First-principles data

* OH-terminated amorphous HfO<sub>2</sub> (6.7 OH nm⁻²), reaction HfCp(OMe)3 → Hf(C5H5)(OMe)2* + OMe* (HfCp(OMe)3 = (cyclopentadienyl)trimethoxohafnium), 1.19 nm² surface unit cell: r2SCAN+rVV10 (remark: one patch of a glass that a learned potential made) length of the new Hf-O bond in the product (shorter of two) 2.00 Å, length of the new Hf-O bond in the product (longer of two) 2.08 Å
* OH-terminated amorphous Ta<sub>2</sub>O<sub>5</sub> (4.7 OH nm⁻²), reaction O-H* + Hf(MeCp)2Me(OMe) → O-Hf(MeCp)2(OMe)* + CH4 (Hf(MeCp)2Me(OMe) = methoxo(methyl)bis(methylcyclopentadienyl)hafnium), 1.27 nm² surface unit cell: r2SCAN+rVV10 (remark: one patch of a glass that a learned potential made; the slab has a lower form) Hf-O distance of the bond formed in the reaction, in the product geometry 1.97 angstrom
* OH-terminated amorphous Al<sub>2</sub>O<sub>3</sub> (7.2 OH nm⁻²), reaction O-H* + HfCp(OMe)3 → O-Hf(OMe)3* + CpH (HfCp(OMe)3 = (cyclopentadienyl)trimethoxohafnium), 1.11 nm² surface unit cell: r2SCAN+rVV10 (remark: one patch of a glass that a learned potential made; other bonds change too; the slab has a lower form) Hf-O distance of the bond formed in the reaction, in the product geometry 2.22 angstrom
* (101) surface of α-cristobalite SiO<sub>2</sub> with a single-silanol density of 4.9 nm⁻², etch step (*O)3HfF + H2O(g) → (*O)2HfF(OH)···*OH (H2O adding across the Hf-O back bond; Hf in place of the reacting Si atom), 1.63 nm² supercell: r2SCAN+rVV10 final-state length of the newly formed Hf–O bond 2.01 angstrom, final-state length of the newly formed O–H bond 0.99 angstrom